Calculated properties

1. Hf$_{2}$PtZr (space group P4/mmm): DFT (r2SCAN) spectral width of the hyperbolic regime 0.00 eV, average interband contribution to Im(ε) in the 800–2500 nm range 46
2. In$_{2}$NiPd$_{9}$ (space group P4/mmm): DFT (r2SCAN) net magnetization 0.00 μB/atom
3. AuBr$_{6}$Rb$_{2}$Sb (space group P1), 121Sb Mössbauer spectroscopy: r²SCAN+rVV10 Sb isomer shift δ (vs. InSb) -8.91 mm/s, e²qQ for Sb -1.53 mm/s, electric field gradient V$_{zz}$ at Sb 3.50 ×10²¹ V/m², η$_{Q}$(Sb) 0.36
4. C$_{2}$K$_{2}$MgO$_{6}$ (space group R$\bar{3}$m): DFT (r2SCAN) ratio of bulk to shear moduli (K/G) 2.35, v$_{l}$ 5.99 km s⁻¹, v$_{t}$ 3.12 km s⁻¹, average sound velocity 3.50 km s⁻¹, T$_{Debye}$ 455 K, minimum lattice contribution to the thermal conductivity 1.3 W/(m K)